DFT results

Compound & Symmetry & System & Theory & Remark & Result & expt. \\
\hline
orthorhombic NiPt$_2$Zn & Pmmm, No. 47 & - & r2SCAN & - & zz component of the Pt electric-field-gradient tensor in its principal axis system 12.1 ×10²¹ V/m²; EFG asymmetry parameter η at the Pt site 0.05 & - \\
orthorhombic AlBa$_3$O$_4$ & Pnma, No. 62 & - & r2SCAN & - & average volume per atom 19.6 Å³/atom & - \\
trigonal NiTeV & P-3m1, No. 164 & - & r2SCAN+SOC & - & m$_{orb}$(Te) for M ∥ c 0.001 μB; V orbital moment for magnetization along the a axis 0.011 μB; Te orbital moment for magnetization along the a axis 0.002 μB & - \\
junction between AlP$_{1-x}$Sb$_x$ (x = 0.1875) and AlAs$_{1-x}$P$_x$ (x = 0.125), coherently strained to (001)-oriented GaAs & - & - & HSE06+SOC & the electron barrier from the first layer into the second and hole barrier from the first layer into the second missed their lab checks & conduction band discontinuity ΔE$_c$ (positive if higher in the second layer) 0.218 eV & - \\
Pt4B & I41/amd & - & r2SCAN & - & zz component of the Pt electric-field-gradient tensor in its principal axis system 7.05 ×10²¹ V/m²; EFG asymmetry parameter η at the Pt site 0.86 & - \\
tetragonal Co$_9$FeTa$_2$ & P4/mmm, No. 123 & - & r2SCAN+SOC & - & m$_{orb}$(Ta) for M ∥ c -0.003 μB; m$_{orb}$(Fe) for M ∥ c 0.058 μB; Ta orbital moment for magnetization along the a axis -0.007 μB; Fe orbital moment for magnetization along the a axis 0.051 μB & - \\
VMoPt2 & P4/mmm & - & r2SCAN & - & zz component of the V electric-field-gradient tensor in its principal axis system 0.16 ×10²¹ V/m²; unsigned quadrupole coupling constant (QCC) of V 0.197 MHz; highest ν$_{NQR}$(V) 0.042 MHz; zz component of the Mo electric-field-gradient tensor in its principal axis system -0.80 ×10²¹ V/m² & - \\
monoclinic AsSe$_3$Te & P2$_1$/m, No. 11 & - & r2SCAN+SOC & The undoped crystal's own electrons and holes change the coefficient by 10 μV/K or more up to 10²¹ per cm³ at 300 K, up to 10²¹ at 600 K and up to 10²¹ at 900 K, and the second set's often at heavier doping and lower temperature too. Those values hang on the overlap, and on giving electrons and holes the same relaxation time. r2SCAN can close a real gap. HSE06 gives these bands no gap & Seebeck coefficient α without doping (third most conductive axis, T = 300 K) -2 μV K⁻¹; Seebeck coefficient α without doping (third most conductive axis, T = 600 K) -4 μV K⁻¹; Seebeck coefficient α without doping (third most conductive axis, T = 900 K) 4 μV K⁻¹ & - \\
SiGe(110)/AlP(110) & - & - & r2SCAN+rVV10 & - & dipole at the interface 0.34 eV & - \\
BaSr3Ir & Cmcm & 193Ir Mössbauer spectrum & r2SCAN+rVV10 & - & electric quadrupole splitting at the iridium nucleus 1.83 mm/s; zz component of the Ir electric-field-gradient tensor in its principal axis system 10.4 ×10²¹ V/m²; EFG asymmetry parameter η at the Ir site 0.95 & - \\
monoclinic Ag$_2$In$_2$SeTe$_3$ & C2, No. 5 & - & r2SCAN+rVV10 & - & per-axis rms displacement of Ag atoms from equilibrium at 0 K 0.056 Å; per-axis rms displacement of In atoms from equilibrium at 0 K 0.045 Å; per-axis rms displacement of Te atoms from equilibrium at 0 K 0.044 Å; per-axis rms displacement of Se atoms from equilibrium at 0 K 0.047 Å & - \\
orthorhombic AgO$_4$PdRh & Imma, No. 74 & - & HSE06+SOC & - & undoped a-axis Seebeck coefficient at 600 K -888 μV K⁻¹; undoped a-axis Seebeck coefficient at 900 K -605 μV K⁻¹; intrinsic S$_{bb}$(600 K) -610 μV K⁻¹; intrinsic S$_{bb}$(900 K) -378 μV K⁻¹; Seebeck coefficient S$_c$ of the undoped material at 600 K -404 μV K⁻¹; Seebeck coefficient S$_c$ of the undoped material at 900 K -254 μV K⁻¹ & - \\
RuAl$_2$(001)/SiC$_2$N$_4$(111) & - & - & r2SCAN+rVV10 & - & separation work 0.87 J/m^2 & - \\
Nb2O2(Se2O5)(SeO3)2 & Pc & W on Nb's site, site 2a at 0 0.0 0 & r2SCAN with HSE06 band edges & - & charge-state transition level (+/-) referenced to the VBM 2.76 eV; charge-state transition level (+/-) under the CBM 0.96 eV & - \\
rhombohedral CoO (cobalt(II) oxide) & R-3m, No. 166 & - & r2SCAN & - & Néel temperature 367 K; MFA critical temperature T$_c$ 447 K; Curie-Weiss temperature θ$_{CW}$ -142 K; magnon bandwidth 94 meV; highest magnon speed 25 km/s & CoO (Fm-3m): Curie-Weiss temperature -330 K (fcc magnetic ion lattice); CoO (cubic, Fm-3m): Néel temperature 291 K \\
cubic CrH$_6$NaSr & F-43m, No. 216 & - & r2SCAN+SOC & - & magnetocrystalline anisotropy energy per unit volume -0.016 MJ/m³; magnetocrystalline anisotropy (MCA) -0.011 meV per magnetic atom & - \\
rhombohedral CuNi$_6$S$_8$ & R-3, No. 148 & - & r2SCAN+SOC & - & magnetocrystalline anisotropy energy per unit volume 0.045 MJ/m³; magnetocrystalline anisotropy (MCA) 0.011 meV per magnetic atom & - \\
Ag2CdSiTe2Se2 & C2 & - & r2SCAN+rVV10 & - & rms displacement u$_{rms}$ of Si along [100] at T = 298 K 0.115 Å; √⟨u_b²⟩ of Si at 298 K 0.112 Å; root-mean-square displacement of silicon along the c axis at 298 K 0.114 Å; rms displacement u$_{rms}$ of Te along [100] at T = 298 K 0.150 Å; √⟨u_b²⟩ of Te at 298 K 0.153 Å; root-mean-square displacement of tellurium along the c axis at 298 K 0.157 Å & - \\
I41md NbAs(001) on I-42d AgAlTe2(110) & - & - & r2SCAN+rVV10 & this method failed a lab check: work of separation & separation work 0.27 J/m^2 & - \\
interface between amorphous Ti$_{0.9}$Sm$_{0.1}$O$_{1.19}$N$_{0.51}$ and ML MoS$_2$ & - & - & r2SCAN & a learned potential made the glass; this method failed its lab check & mass density of the insulator 4.053 g/cm³; electronic dielectric constant of the gate insulator 5.951 & - \\
C13H3BBr6F2N2S & P-1 & - & r2SCAN+rVV10 shifted to the HSE06 gap & - & n at 589 nm 3.21 & - \\
IrSb & P63/mmc & - & r2SCAN & - & zz component of the Ir electric-field-gradient tensor in its principal axis system -12.9 ×10²¹ V/m²; EFG asymmetry parameter η at the Ir site 0.00; unsigned quadrupole coupling constant (QCC) of Ir 254 MHz; highest ν$_{NQR}$(Ir) 127 MHz & - \\
rhombohedral Ba$_8$IrSr$_6$ & R-3, No. 148 & - & r2SCAN & - & zz component of the Sr electric-field-gradient tensor in its principal axis system -0.68 ×10²¹ V/m²; EFG asymmetry parameter η at the Sr site 0.54; unsigned quadrupole coupling constant (QCC) of Sr 5.04 MHz; highest ν$_{NQR}$(Sr) 0.820 MHz; zz component of the Ir electric-field-gradient tensor in its principal axis system -4.92 ×10²¹ V/m²; EFG asymmetry parameter η at the Ir site 0.00 & - \\
GeBi$_2$Te$_4$/CdI$_2$ bilayer & - & - & r2SCAN+rVV10 & - & interface dipole potential step 0.059 eV & - \\